| Compound | Case | Method | Remark | Minimum approach distance at an energy of 1 eV [angstrom] | Minimum approach distance at an energy of 3 eV [angstrom] | Minimum approach distance at an energy of 10 eV [angstrom] | Minimum approach distance at an energy of 30 eV [angstrom] | Minimum approach distance at an energy of 100 eV [angstrom] | Minimum approach distance at an energy of 300 eV [angstrom] |
|---|---|---|---|---|---|---|---|---|---|
| pair of neutral Nb and Mo atoms in vacuum | lowest electronic state found, head-on collision, vs. center-of-mass energy | scalar-relativistic ωB97M-V | not checked against measurements | 1.634 | 1.579 | 1.472 | 1.321 | 1.110 | 0.902 |